DFT results

bixbyite In$_2$O$_3$ (Ia$\bar{3}$), magnesium on the indium site (MgIn), on the In site with 6 O neighbours at a mean 2.19 Å, net spin 2 μB at charge +1 and 1 μB at charge 0; DD-r2SCAN (remark: the same atoms are lower as another defect; from an extrapolated curve; such values missed their lab check); relaxation energy in charge state +1, from the equilibrium geometry of charge state 0: 0.98 eV; S (q = +1, from the q = 0 geometry): 34
monoclinic HfO2 (P21/c), Ca on Hf's site next to interstitial H, net spin 1 μB at charge +2 and 0 μB at charge +1; DD-r2SCAN (remark: the same atoms are lower as another defect; from an extrapolated curve; such values missed their lab check); relaxation energy in charge state +2, from the equilibrium geometry of charge state +1: 1.23 eV; S (q = +2, from the q = +1 geometry): 40
HfZrO$_4$ (hafnium zirconium oxide) (Pc), complex of a missing oxygen atom and hydrogen in an interstitial position ($\mathrm{V_{O}}$–$\mathrm{H_{i}}$), on the O site with 1 Hf + 2 Zr neighbours at a mean 2.11 Å, net spin 1 μB at charge -2 and 0 μB at charge -3; r²SCAN (remark: one charge would lose its carrier to a band; from an extrapolated curve; such values missed their lab check); relaxation energy in charge state -3, from the equilibrium geometry of charge state -2: 0.65 eV; S (q = -3, from the q = -2 geometry): 22
zinc blende GaAs, iron in an interstitial position ($\mathrm{Fe_{i}}$), net spin 4 μB at charge +2 and 3 μB at charge +1, in a metastable form at charge +2; r²SCAN (remark: one charge would lose its carrier to a band; from an extrapolated curve; such values missed their lab check); relaxation energy in charge state +2, from the equilibrium geometry of charge state +1: 0.12 eV; S (q = +2, from the q = +1 geometry): 11
diamond cubic Si (Fd-3m), Ba on Si's site; HSE06 (remark: not converged with the cell's size; unreliable, as a larger cell changes the relaxation energy greatly); reorganization energy for electron capture by the q = +1 defect: 0.07 eV
α-quartz SiO$_2$, complex of carbon on the oxygen site and a missing oxygen atom (CO–VO), net spin 0 μB at charge +2 and 1 μB at charge +1; DD-r2SCAN (remark: an unsure charge correction; such values missed their lab check); relaxation energy in charge state +2, from the equilibrium geometry of charge state +1: 1.24 eV; S (q = +2, from the q = +1 geometry): 27; effective mode energy in charge state +2, one-dimensional +2/+1 configuration coordinate: 37 meV; relaxation energy in charge state +1, from the equilibrium geometry of charge state +2: 1.40 eV; S (q = +1, from the q = +2 geometry): 29; effective mode energy in charge state +1, one-dimensional +2/+1 configuration coordinate: 41 meV
4H-SiC, complex of phosphorus on the carbon site and hydrogen in an interstitial position ($\mathrm{P_{C}}$–$\mathrm{H_{i}}$), on the hexagonal site of C, net spin 0 μB at charge +2 and 1 μB at charge +1, in a metastable form at charge +2; HSE06 (remark: one charge is never the lowest (negative U); the pair isn't bound at some charges; from an extrapolated curve; such values missed their lab check); relaxation energy in charge state +1, from the equilibrium geometry of charge state +2: 1.63 eV
wurtzite AlN, complex of germanium on the aluminum site and a missing nitrogen atom (GeAl–VN), net spin 0 μB at charge -2 and 1 μB at charge -3; HSE06 (remark: such values missed their lab check); relaxation energy in charge state -2, from the equilibrium geometry of charge state -3: 0.80 eV; S (q = -2, from the q = -3 geometry): 22; effective mode energy in charge state -2, one-dimensional -2/-3 configuration coordinate: 30 meV; relaxation energy in charge state -3, from the equilibrium geometry of charge state -2: 0.96 eV; S (q = -3, from the q = -2 geometry): 25; effective mode energy in charge state -3, one-dimensional -2/-3 configuration coordinate: 32 meV